- orthorhombic La₂Er₂Mg₂InAl in Fmm2: r2SCAN (remark: 4f moments left out) magnetic moment per atom 0.00 μB per atom